DFT-LDA gives a film with its surfaces parallel to the (110) planes of SnIrHf (roughly 9 Å in thickness, outermost Ir sites occupied by Pt) a density of states N(E) averaged over approximately EF ± 0.2 eV of 0.973 states/eV per atom.
HSE06 hybrid DFT gives In4Ni2Mg (R-3m, rhombohedral) a density of states N(E) averaged over approximately EF ± 0.2 eV of 0.383 states/eV per atom.
r2SCAN+SOC gives Ag2SbS3 (Imm2, orthorhombic) (remark: doubtful: the cell's symmetry or starting geometry may have kept it from a lower structure) a density of states N(E) averaged over approximately EF ± 0.2 eV of 0.215 states/eV per atom.
HISS gives CrNb3 (1 1 0) (Fm-3m, cubic) (6.7 Å slab) (remark: doubtful) a density of states N(E) averaged over approximately EF ± 0.2 eV of 0.918 states/eV per atom.
optB88-vdW predicts that RuNb2 (0 0 1) (I4/mmm, tetragonal) (4.8 Å slab) has a density of states N(E) averaged over approximately EF ± 0.2 eV of 1.453 states/eV per atom.
r2SCAN meta-GGA predicts that PtFeTa4 (1 0 1) (P4/mcc, tetragonal) (7.9 Å slab) has a density of states N(E) averaged over approximately EF ± 0.2 eV of 0.899 states/eV per atom.
r2SCAN+rVV10 predicts that CoSc2As (Amm2, orthorhombic) has a density of states N(E) averaged over approximately EF ± 0.2 eV of 0.684 states/eV per atom and an average vF of 2.043 10⁵ m/s.
HSE06 hybrid DFT gives the (110) surface of NbRh (Pmma) (7.8 Å film) a density of states N(E) averaged over approximately EF ± 0.2 eV of 0.535 states/eV per atom.
EV93 predicts that CuPt3Co2 (1 0 1) (P4/mmm, tetragonal) (10.4 Å slab) has a density of states N(E) averaged over approximately EF ± 0.2 eV of 0.861 states/eV per atom, a spin polarisation in the vicinity of the Fermi level of -54.45 % and a largest local spin magnetic moment μ_spin of 2.065 μB.
r2SCAN meta-GGA gives V3B3C (0 0 1) (Cmcm, orthorhombic) (4.4 Å slab) a density of states N(E) averaged over approximately EF ± 0.2 eV of 0.514 states/eV per atom.
r2SCAN meta-GGA predicts that In2ZnLa3 (1 1 0) (P4/mmm, tetragonal) (5.3 Å slab) (remark: doubtful) has a density of states N(E) averaged over approximately EF ± 0.2 eV of 0.921 states/eV per atom.
DFT-LDA gives a sheet of Hf2VS3Se3 (Cm) (1 layer) a density of states N(E) averaged over approximately EF ± 0.2 eV of 0.559 states/eV per atom, a spin polarisation in the vicinity of the Fermi level of 90.70 % and a largest local spin magnetic moment μ_spin of 1.151 μB.
r2SCAN meta-GGA predicts that the (100) surface of Hf2TiNbN4 (I-4m2) (8.8 Å film) has a density of states N(E) averaged over approximately EF ± 0.2 eV of 0.375 states/eV per atom.
HSE06 hybrid DFT gives Al2Hf3 (1 0 0) (P42/mnm, tetragonal) (11.2 Å slab) a density of states N(E) averaged over approximately EF ± 0.2 eV of 0.749 states/eV per atom.
DFT (PBEsol) gives Ga5RhZr3 (10-10) (P-62m, hexagonal) (5.7 Å slab) a density of states N(E) averaged over approximately EF ± 0.2 eV of 0.734 states/eV per atom.
BLYP gives Ga2Ca2Sr (1 0 0) (P4/mbm, tetragonal) (12.3 Å slab) (remark: doubtful) a density of states N(E) averaged over approximately EF ± 0.2 eV of 0.802 states/eV per atom.